First-principles data

Within r²SCAN+rVV10, a single W adatom on the Cu(100) surface whose outermost layer is one-quarter Ga (remark: the adatom is metastable, as it's lower once it enters or rearranges the surface; functionals disagree on its spin; the added element's arrangement is assumed) is found to have a shortest adatom–Cu bond length at the global-minimum site of 2.50 Å, a perpendicular height over the clean surface's highest atom, in the most favorable site of 1.66 Å, a Bader charge in the most favourable adsorption site of 0.21 e and an adatom local spin magnetic moment, magnitude, by Hirshfeld analysis at the energetically most favorable site of 3.18 μ_B.